DFT results

With DFT (LDA), we obtain for thallium hexafluoroantimonate in C2/m a hole mass (harmonic mean over directions) of 2.043 m_e.